Simulation summary

| crystal | symmetry | system | experiment | method | remark | result |
|---|---|---|---|---|---|---|
| Cd3S2Se | P3m1 | - | - | DFT (r2SCAN) | - | a 4.215 Å; cell length c 10.34 Å |
| VNi3Te8 | C2/m, monoclinic | 2D sheet, number of layers: 1 | - | hybrid DFT (HSE06) | doubtful: this k-mesh is coarse for a metal | E_vac − EF 4.96 eV |
| Y2O3 | R-3c | (0001) surface, 10.0 Å film | bulk Y2O3 (Ia-3): band gap 5.6 eV (approximate) | PBE0@PBE | - | computed Eg^dir 4.697 eV |
| Ga3AsSb2 | Imm2 | (100) surface, 8.6 Å film | - | hybrid DFT (HSE06) | - | ionisation energy 5.07 eV |